DFT results

At the r2SCAN+rVV10 level, the reaction SiH3* → SiH2* + H* (decomposition of an adsorbed fragment; the group's H moves to a surface Si atom that is three or more bonds from its site, and its Si atom bonds to a surface Si atom that is two bonds from its site) at the two atoms of one dimer (Si-SiH3 and Si-H) on otherwise clean 2×1-reconstructed Si(001) under an in-plane strain of −3.0% (slab model with a 2.22 nm² lateral cell) (remark: a state with two lone dangling bonds may have a lower, spin-polarized form) shows a r(H-Si), bond formed, in the product geometry of 1.49 Å and a product-state bond length of the newly formed Si–Si bond of 2.39 Å.
According to r2SCAN+rVV10, the reaction SiH4(g) + Cl* → H* + SiH3Cl(g) (exchange with a surface group; the two bonds swap partners) at a surface Si atom on Cl-covered Si(001)-2×1, with one P atom just under the site (slab model with a 2.36 nm² lateral cell) has a r(H-Si), bond formed, in the product geometry of 1.49 Å.